Computed values

Formula & Space group & System & Theory & Remark & Decrease in the lattice contribution to the thermal conductivity at 300 K [%] & Added lattice thermal resistivity Δ(1/κL) at 300 K [m K/kW] \\
\hline
4H-silicon carbide & P63mc & Cu interstitial, 4H polytype, +1 charge state, defect concentration 1×10²⁰ cm⁻³, free-carrier scattering neglected, directionally averaged & HSE06 (partly with r2SCAN force constants) + T-matrix and Boltzmann transport & the same calculation in r2SCAN missed its lab check on dopants that give free carriers; the defect's scattering is probably a little low; from a small supercell, whose images affect the defect strongly & 59 & 3.1 \\